Relaxed structures from a DFT study of Mn on Ga's site at the As core of the Lomer edge dislocation in GaAs (F-43m)

They can include metastable forms and reference structures, such as a clean host or a free molecule. Learned potentials proposed many of the starting structures, and made any amorphous part.

The defect in the dipole's cell (As280Ga279Mn, net moment 4.5 μB), relaxed in r2SCAN:
560
Lattice="19.9079 -20.1493 -2.0116 19.9108 20.1493 1.9971 0 0 16.0337" pbc="T T T"
Ga 19.952 -17.997 -0.009
As 22.049 -16.561 -0.01
As 18.095 -16.482 0
Ga 24.438 -12.285 -0.011
Ga 20.449 -12.244 -0.008
Ga 16.55 -12.14 -0.008
Ga 12.633 -11.977 -0.008
As 26.515 -10.887 -0.011
As 18.536 -10.751 -0.008
As 22.462 -10.809 -0.01
As 10.616 -10.669 -0.004
As 14.64 -10.674 -0.008
Ga 8.623 -6.671 -0.002
Ga 12.601 -6.672 -0.007
Ga 16.508 -6.562 -0.008
Ga 20.38 -6.475 -0.009
Ga 24.393 -6.464 -0.01
Ga 28.485 -6.374 -0.011
Ga 32.576 -6.378 -0.011
As 10.614 -5.363 -0.004
As 6.717 -5.223 -0.002
As 14.509 -5.223 -0.006
As 18.365 -5.036 -0.008
As 22.329 -5.026 -0.009
As 26.369 -4.972 -0.01
As 34.677 -4.97 -0.012
As 30.529 -4.854 -0.011
Ga 9.396 -1.242 -0.005
Ga 11.83 -1.244 -0.003
Ga 5.549 -0.823 -0.002
Ga 15.681 -0.823 -0.006
Ga 1.542 -0.738 -0.001
Ga 19.699 -0.742 -0.007
Ga 23.74 -0.695 -0.009
Ga 37.316 -0.662 -0.014
Ga 27.85 -0.611 -0.01
Mn 33.368 -0.642 -0.012
Ga 32.254 2.665 1.937
As 19.541 -19.4 1.992
Ga 18.303 -15.082 2.002
Ga 22.261 -15.14 1.995
As 20.338 -13.662 1.999
As 24.35 -13.739 1.993
As 16.474 -13.516 1.996
Ga 18.54 -9.359 1.996
Ga 22.466 -9.364 1.994
Ga 26.508 -9.395 1.993
Ga 10.615 -9.327 2
Ga 14.633 -9.329 1.996
As 8.604 -8.013 2.002
As 12.626 -8.013 1.998
As 16.585 -7.93 1.997
As 20.479 -7.898 1.995
As 24.473 -7.927 1.994
As 28.515 -7.879 1.992
Ga 10.61 -4.032 2
Ga 6.833 -3.862 2.003
Ga 14.39 -3.863 1.997
Ga 18.169 -3.624 1.996
Ga 22.144 -3.594 1.995
Ga 26.245 -3.512 1.992
Ga 34.771 -3.52 2.009
Ga 30.574 -3.377 2.018
As 8.785 -2.516 1.998
As 12.439 -2.518 2.003
As 5.108 -2.214 2.001
As 16.116 -2.214 1.998
As 20.057 -2.147 1.997
As 24.07 -2.116 1.994
As 36.96 -2.11 1.98
As 28.247 -2.026 1.993
As 32.779 -2.047 2.004
Ga 8.184 1.906 2
Ga 13.044 1.905 2.001
Ga 4.055 2.099 2.003
Ga 17.179 2.095 1.998
Ga 21.195 2.146 1.997
Ga 25.136 2.207 1.993
Ga 35.962 2.233 1.977
Ga 28.792 2.697 1.996
As 10.617 3.101 2.001
As 6.243 3.464 2
As 14.991 3.459 2.001
As 19.099 3.581 2
As 23.072 3.639 1.998
As 26.767 3.944 1.998
As 34.279 3.928 1.988
As 30.535 4.284 1.996
Ga 8.604 7.715 2.001
Ga 12.632 7.715 2
Ga 16.705 7.861 2
Ga 20.697 7.898 1.999
Ga 24.591 8.012 1.997
Ga 28.51 8.175 1.994
As 10.618 9.238 2.001
As 14.628 9.26 2
As 18.683 9.332 2
As 22.604 9.398 1.998
As 26.502 9.476 1.997
Ga 24.629 13.588 1.997
Ga 16.743 13.687 1.999
Ga 20.755 13.677 1.998
As 18.806 15.125 1.998
As 22.772 15.113 1.997
Ga 19.939 -18.004 3.997
As 22.038 -16.566 3.997
As 18.066 -16.508 3.997
Ga 24.437 -12.286 3.998
Ga 20.449 -12.244 4.002
Ga 16.548 -12.141 3.999
Ga 12.634 -11.974 4.003
As 26.514 -10.888 3.997
As 18.535 -10.752 4
As 22.461 -10.809 3.999
As 10.616 -10.668 4.005
As 14.641 -10.672 4.001
Ga 8.624 -6.671 4.006
Ga 12.601 -6.672 4.001
Ga 16.507 -6.561 4
Ga 20.379 -6.475 3.999
Ga 24.391 -6.465 3.998
Ga 28.473 -6.39 4.004
Ga 32.578 -6.389 4.003
As 10.614 -5.363 4.004
As 6.718 -5.223 4.006
As 14.509 -5.223 4.003
As 18.364 -5.035 4
As 22.327 -5.026 3.999
As 26.366 -4.974 3.996
As 34.69 -4.993 4.004
As 30.517 -4.88 4.007
Ga 9.393 -1.241 4.003
Ga 11.828 -1.243 4.005
Ga 5.541 -0.823 4.005
Ga 15.681 -0.823 4.002
Ga 1.523 -0.74 4.004
Ga 19.7 -0.742 4.001
Ga 23.741 -0.697 3.998
Ga 33.196 -0.658 3.986
Ga 37.296 -0.695 3.983
Ga 27.837 -0.621 3.99
As 7.743 0.523 4.003
As 13.483 0.522 4.006
As 3.667 0.695 4.005
As 17.559 0.692 4.003
As 21.593 0.746 4.001
As 25.632 0.82 3.999
As 35.411 0.827 3.975
As 31.779 1.349 3.979
As 29.291 1.351 3.994
Ga 10.617 4.63 4.005
Ga 6.406 4.907 4.005
Ga 14.827 4.904 4.005
Ga 18.882 5.004 4.003
Ga 22.851 5.053 4.002
Ga 26.678 5.312 4.001
Ga 34.369 5.301 3.987
Ga 30.529 5.581 3.996
As 8.584 6.208 4.005
As 12.651 6.207 4.004
As 16.793 6.405 4.005
As 20.812 6.474 4.003
As 24.663 6.637 4.002
As 28.518 6.843 4
As 32.538 6.844 3.997
Ga 10.619 10.744 4.005
Ga 14.637 10.752 4.005
Ga 18.677 10.781 4.003
Ga 22.599 10.792 4.002
Ga 26.506 10.821 4.001
As 16.67 12.218 4.002
As 24.555 12.219 4.001
As 12.628 12.267 4.004
As 20.66 12.251 4.002
Ga 22.963 16.526 4.001
Ga 18.98 16.564 3.999
As 21.077 18.004 3.998
As 19.541 -19.402 6.004
Ga 18.289 -15.098 6.003
Ga 22.256 -15.143 6.002
As 20.328 -13.671 6.002
As 24.346 -13.742 6
As 16.475 -13.515 6.005
Ga 18.538 -9.359 6.004
Ga 22.466 -9.363 6.002
Ga 26.504 -9.4 6.004
Ga 10.614 -9.326 6.008
Ga 14.633 -9.327 6.005
As 8.603 -8.012 6.011
As 12.626 -8.012 6.006
As 16.585 -7.928 6.005
As 20.478 -7.898 6.004
As 24.473 -7.927 6.002
As 28.511 -7.888 6.005
Ga 10.61 -4.032 6.008
Ga 6.833 -3.862 6.011
Ga 14.39 -3.862 6.006
Ga 18.169 -3.624 6.005
Ga 22.143 -3.595 6.003
Ga 26.236 -3.519 6.001
Ga 34.817 -3.527 6
Ga 30.535 -3.374 6.002
As 8.785 -2.516 6.006
As 12.439 -2.517 6.011
As 5.108 -2.214 6.01
As 16.116 -2.214 6.007
As 20.056 -2.147 6.005
As 24.069 -2.116 6.003
As 36.976 -2.115 5.995
As 28.234 -2.022 6
As 32.82 -2.027 6.012
Ga 8.18 1.905 6.008
Ga 13.044 1.905 6.009
Ga 4.047 2.096 6.01
Ga 17.18 2.095 6.007
Ga 21.197 2.145 6.005
Ga 25.137 2.205 6.003
Ga 35.913 2.199 5.984
Ga 28.798 2.683 5.998
Ga 32.261 2.677 5.989
As 10.615 3.1 6.008
As 6.237 3.462 6.008
As 14.991 3.458 6.009
As 19.1 3.58 6.008
As 23.074 3.638 6.006
As 26.774 3.937 6.003
As 34.281 3.937 5.997
As 30.531 4.281 6
Ga 8.602 7.714 6.009
Ga 12.632 7.713 6.009
Ga 16.706 7.86 6.009
Ga 20.697 7.897 6.007
Ga 24.591 8.012 6.006
Ga 28.51 8.175 6.003
As 10.617 9.236 6.008
As 14.628 9.258 6.008
As 18.684 9.332 6.007
As 22.604 9.398 6.007
As 26.502 9.476 6.005
Ga 24.63 13.588 6.005
Ga 16.756 13.672 6.012
Ga 20.757 13.677 6.005
As 18.809 15.125 6.003
As 22.773 15.113 6.005
Ga 19.94 -18.004 8.011
As 22.038 -16.565 8.006
As 18.066 -16.508 8.009
Ga 24.435 -12.288 8.005
Ga 20.448 -12.245 8.003
Ga 16.548 -12.141 8.01
Ga 12.634 -11.974 8.01
As 26.512 -10.893 8.005
As 18.535 -10.752 8.008
As 22.46 -10.81 8.004
As 10.616 -10.668 8.012
As 14.64 -10.672 8.008
Ga 8.624 -6.671 8.015
Ga 12.601 -6.672 8.01
Ga 16.507 -6.561 8.009
Ga 20.379 -6.475 8.007
Ga 24.39 -6.467 8.007
Ga 28.473 -6.387 8.006
Ga 32.58 -6.388 8.005
As 10.614 -5.363 8.013
As 6.717 -5.223 8.015
As 14.509 -5.223 8.011
As 18.364 -5.035 8.009
As 22.327 -5.026 8.008
As 26.366 -4.974 8.007
As 34.688 -4.983 8.005
As 30.524 -4.866 8.006
Ga 9.393 -1.241 8.012
Ga 11.828 -1.242 8.014
Ga 5.541 -0.823 8.015
Ga 15.681 -0.823 8.011
Ga 1.524 -0.742 8.016
Ga 19.7 -0.742 8.01
Ga 23.74 -0.698 8.008
Ga 37.305 -0.7 8.003
Ga 27.834 -0.623 8.007
Ga 33.223 -0.624 8.004
As 7.742 0.523 8.012
As 13.483 0.522 8.014
As 3.666 0.694 8.014
As 17.559 0.692 8.011
As 21.594 0.746 8.01
As 25.632 0.82 8.009
As 35.419 0.824 8.002
As 29.287 1.35 8.006
As 31.774 1.351 8.005
Ga 10.616 4.628 8.013
Ga 6.402 4.906 8.012
Ga 14.828 4.903 8.013
Ga 18.883 5.003 8.012
Ga 22.853 5.052 8.01
Ga 26.682 5.307 8.007
Ga 34.373 5.304 8.003
Ga 30.53 5.577 8.005
As 8.581 6.206 8.012
As 12.65 6.205 8.012
As 16.794 6.403 8.013
As 20.814 6.473 8.011
As 24.667 6.634 8.009
As 28.52 6.84 8.007
As 32.538 6.842 8.004
Ga 10.617 10.738 8.015
Ga 14.639 10.746 8.014
Ga 18.681 10.775 8.014
Ga 22.6 10.792 8.01
Ga 26.506 10.822 8.009
As 16.675 12.21 8.015
As 24.555 12.22 8.009
As 12.629 12.26 8.015
As 20.66 12.251 8.01
Ga 22.965 16.526 8.009
Ga 18.993 16.555 8.008
As 21.079 18.003 8.007
As 19.541 -19.4 10.016
Ga 18.302 -15.082 10.005
Ga 22.261 -15.141 10.01
As 20.337 -13.662 10.007
As 24.35 -13.74 10.009
As 16.474 -13.516 10.013
Ga 18.539 -9.359 10.012
Ga 22.465 -9.365 10.01
Ga 26.504 -9.401 10.008
Ga 10.615 -9.328 10.017
Ga 14.633 -9.329 10.013
As 8.604 -8.013 10.019
As 12.626 -8.013 10.014
As 16.584 -7.93 10.013
As 20.478 -7.898 10.012
As 24.472 -7.928 10.011
As 28.51 -7.888 10.007
Ga 10.61 -4.032 10.017
Ga 6.833 -3.862 10.02
Ga 14.39 -3.862 10.014
Ga 18.169 -3.624 10.013
Ga 22.142 -3.595 10.013
Ga 26.236 -3.519 10.012
Ga 34.817 -3.527 10.009
Ga 30.535 -3.374 10.009
As 8.785 -2.516 10.015
As 12.439 -2.517 10.02
As 5.108 -2.214 10.019
As 16.116 -2.214 10.015
As 20.057 -2.147 10.014
As 24.069 -2.116 10.013
As 36.976 -2.115 10.011
As 28.234 -2.022 10.013
As 32.82 -2.027 9.996
Ga 8.18 1.905 10.017
Ga 13.044 1.905 10.018
Ga 4.047 2.096 10.019
Ga 17.18 2.095 10.015
Ga 21.197 2.145 10.014
Ga 25.137 2.205 10.015
Ga 35.914 2.199 10.02
Ga 28.798 2.682 10.014
Ga 32.261 2.677 10.021
As 10.614 3.1 10.017
As 6.237 3.462 10.016
As 14.991 3.458 10.018
As 19.1 3.58 10.016
As 23.073 3.638 10.015
As 26.774 3.937 10.012
As 34.281 3.937 10.01
As 30.531 4.281 10.011
Ga 8.601 7.711 10.017
Ga 12.632 7.71 10.017
Ga 16.707 7.857 10.017
Ga 20.699 7.895 10.016
Ga 24.591 8.012 10.012
Ga 28.51 8.175 10.01
As 10.616 9.232 10.017
As 14.629 9.254 10.017
As 18.686 9.327 10.017
As 22.604 9.398 10.014
As 26.502 9.476 10.012
Ga 24.63 13.589 10.014
Ga 16.756 13.675 10.016
Ga 20.758 13.674 10.015
As 18.811 15.124 10.015
As 22.773 15.113 10.014
Ga 19.952 -17.997 12.017
As 22.049 -16.562 12.014
As 18.095 -16.482 12.007
Ga 24.438 -12.285 12.014
Ga 20.449 -12.244 12.014
Ga 16.55 -12.14 12.017
Ga 12.633 -11.977 12.021
As 26.515 -10.888 12.015
As 18.536 -10.751 12.016
As 22.462 -10.809 12.014
As 10.616 -10.669 12.021
As 14.64 -10.674 12.017
Ga 8.624 -6.672 12.023
Ga 12.601 -6.672 12.018
Ga 16.507 -6.562 12.017
Ga 20.379 -6.475 12.016
Ga 24.39 -6.466 12.015
Ga 28.472 -6.39 12.008
Ga 32.578 -6.389 12.008
As 10.614 -5.364 12.021
As 6.718 -5.223 12.023
As 14.509 -5.223 12.019
As 18.364 -5.036 12.017
As 22.327 -5.026 12.017
As 26.366 -4.975 12.017
As 34.69 -4.993 12.005
As 30.516 -4.881 12.004
Ga 9.393 -1.241 12.021
Ga 11.829 -1.243 12.023
Ga 5.541 -0.823 12.024
Ga 15.681 -0.823 12.019
Ga 1.524 -0.74 12.027
Ga 19.7 -0.742 12.019
Ga 23.741 -0.697 12.019
Ga 33.196 -0.657 12.022
Ga 37.296 -0.695 12.022
Ga 27.837 -0.621 12.024
As 7.743 0.523 12.021
As 13.483 0.522 12.023
As 3.668 0.695 12.024
As 17.559 0.692 12.02
As 21.593 0.746 12.019
As 25.632 0.82 12.019
As 35.411 0.827 12.029
As 31.779 1.349 12.031
As 29.292 1.35 12.018
Ga 10.617 4.629 12.021
Ga 6.405 4.907 12.021
Ga 14.828 4.903 12.022
Ga 18.883 5.004 12.021
Ga 22.852 5.053 12.02
Ga 26.678 5.312 12.013
Ga 34.369 5.301 12.02
Ga 30.529 5.581 12.014
As 8.583 6.207 12.021
As 12.651 6.205 12.022
As 16.793 6.403 12.022
As 20.813 6.473 12.021
As 24.663 6.637 12.016
As 28.518 6.843 12.014
As 32.538 6.844 12.011
Ga 10.617 10.738 12.02
Ga 14.639 10.746 12.019
Ga 18.681 10.775 12.019
Ga 22.6 10.791 12.019
Ga 26.507 10.82 12.017
As 16.675 12.21 12.018
As 24.555 12.219 12.017
As 12.629 12.26 12.018
As 20.661 12.25 12.02
Ga 22.966 16.526 12.018
Ga 18.993 16.555 12.021
As 21.079 18.003 12.018
As 19.569 -19.397 14.021
Ga 18.303 -15.082 14.02
Ga 22.263 -15.139 14.019
As 20.339 -13.662 14.019
As 24.352 -13.738 14.018
As 16.477 -13.514 14.022
Ga 18.54 -9.359 14.021
Ga 22.466 -9.364 14.019
Ga 26.508 -9.395 14.019
Ga 10.614 -9.328 14.025
Ga 14.634 -9.33 14.021
As 8.604 -8.013 14.028
As 12.626 -8.014 14.023
As 16.585 -7.93 14.022
As 20.479 -7.898 14.02
As 24.473 -7.927 14.02
As 28.515 -7.88 14.019
Ga 10.61 -4.032 14.025
Ga 6.833 -3.862 14.028
Ga 14.39 -3.863 14.022
Ga 18.169 -3.624 14.021
Ga 22.144 -3.594 14.021
Ga 26.245 -3.512 14.021
Ga 34.771 -3.52 14
Ga 30.574 -3.377 13.993
As 8.785 -2.516 14.024
As 12.439 -2.518 14.028
As 5.108 -2.215 14.028
As 16.116 -2.214 14.024
As 20.057 -2.147 14.022
As 24.07 -2.116 14.022
As 36.96 -2.11 14.025
As 28.247 -2.026 14.021
As 32.779 -2.046 14.005
Ga 8.184 1.906 14.025
Ga 13.044 1.905 14.026
Ga 4.055 2.099 14.027
Ga 17.179 2.095 14.024
Ga 21.196 2.146 14.023
Ga 25.136 2.207 14.025
Ga 35.961 2.233 14.027
Ga 28.793 2.697 14.016
As 10.616 3.101 14.026
As 6.243 3.464 14.025
As 14.991 3.459 14.027
As 19.099 3.58 14.025
As 23.072 3.638 14.024
As 26.768 3.944 14.016
As 34.279 3.928 14.019
As 30.535 4.284 14.015
Ga 8.603 7.714 14.025
Ga 12.633 7.713 14.025
Ga 16.706 7.86 14.025
Ga 20.697 7.897 14.025
Ga 24.591 8.012 14.022
Ga 28.51 8.175 14.019
As 10.617 9.236 14.026
As 14.629 9.258 14.026
As 18.684 9.332 14.026
As 22.604 9.398 14.023
As 26.502 9.476 14.021
Ga 24.63 13.588 14.022
Ga 16.757 13.672 14.02
Ga 20.757 13.676 14.024
As 18.81 15.124 14.026
As 22.773 15.112 14.022
Ga 32.254 2.665 14.073
As 7.748 0.524 16.029
As 13.483 0.522 16.031
As 3.68 0.696 16.031
As 17.558 0.692 16.028
As 21.592 0.746 16.027
As 25.631 0.819 16.026
As 35.479 0.895 16.019
As 31.746 1.277 16.022
As 29.275 1.376 16.023
Ga 10.617 4.63 16.03
Ga 6.407 4.908 16.03
Ga 14.827 4.904 16.03
Ga 18.882 5.005 16.029
Ga 22.851 5.054 16.027
Ga 26.68 5.311 16.024
Ga 34.376 5.301 16.02
Ga 30.526 5.577 16.022
As 8.584 6.209 16.03
As 12.651 6.207 16.03
As 16.793 6.405 16.03
As 20.812 6.474 16.029
As 24.664 6.636 16.026
As 28.518 6.843 16.024
As 32.538 6.839 16.021
Ga 10.619 10.744 16.029
Ga 14.637 10.752 16.029
Ga 18.677 10.78 16.03
Ga 22.599 10.792 16.027
Ga 26.506 10.821 16.026
As 16.671 12.218 16.03
As 24.555 12.219 16.026
As 12.628 12.267 16.03
As 20.66 12.251 16.028
Ga 22.963 16.526 16.026
Ga 18.98 16.564 16.03
As 21.077 18.004 16.028
